DFT results

Si (silicon), interstitial Fe neighboring B on a lattice site (Fe$_{\mathrm{i}}$–B$_{\mathrm{Si}}$), charge state 0, total spin 3/2, approximate point group C3v / r2SCAN on HSE06 geometries / net spin on all the B atoms: 0.04 electrons / net spin on all the Fe atoms: 2.52 electrons / net spin on all the Si atoms: 0.44 electrons
diamond-cubic Ge in Fd-3m, B on Ge's site next to a vacancy of Ge, at the measured lattice, charge 0, spin 1/2, about Cs symmetry / DD-PBE0 on HSE06 geometries (remark: sensitive to the k-mesh) / net spin on all the B atoms: 0.01 electrons / net spin on all the Ge atoms: 0.99 electrons
4H-silicon carbide, interstitial O neighboring substitutional B on the Si site (O$_{\mathrm{i}}$–B$_{\mathrm{Si}}$), 4H polytype, q = 0, S = 1/2, hexagonal Si site, near-C1 symmetry / r2SCAN on HSE06 geometries / net spin on all the B atoms: 0.02 electrons / net spin on all the C atoms: 0.86 electrons / net spin on all the O atoms: 0.07 electrons / net spin on all the Si atoms: 0.05 electrons
m-hafnium oxide, interstitial B (B$_{\mathrm{i}}$), spin-1/2 center with charge -2 and roughly C1 symmetry / HSE (remark: this charge is never the stable one) / net spin on all the B atoms: 0.44 electrons / net spin on all the Hf atoms: 0.26 electrons / net spin on all the O atoms: 0.30 electrons
BN in F-43m, vacancy of B next to a vacancy of N, charge +2, spin 1, about C3v symmetry / DD-PBE0 on HSE06 geometries / net spin on all the B atoms: -0.03 electrons / net spin on all the N atoms: 2.03 electrons
wurtzite GaN in P63mc, B on Ga's site, charge +1, spin 1/2, about C3v symmetry / HSE / net spin on all the B atoms: 0.00 electrons / net spin on all the Ga atoms: -0.01 electrons / net spin on all the N atoms: 1.01 electrons
β-silicon nitride in P6$_3$/m, substitutional B on the Si site (BSi), net charge 0, electron spin 1/2, roughly Cs local symmetry / PBEsol on HSE06 geometries / net spin on all the B atoms: -0.01 electrons / net spin on all the N atoms: 1.00 electrons / net spin on all the Si atoms: 0.01 electrons
Si2N2O in Cmc21, B on Si's site, charge +1, spin 1, about C1 symmetry / r2SCAN on HSE06 geometries / net spin on all the B atoms: -0.03 electrons / net spin on all the N atoms: 1.83 electrons / net spin on all the O atoms: 0.22 electrons / net spin on all the Si atoms: -0.02 electrons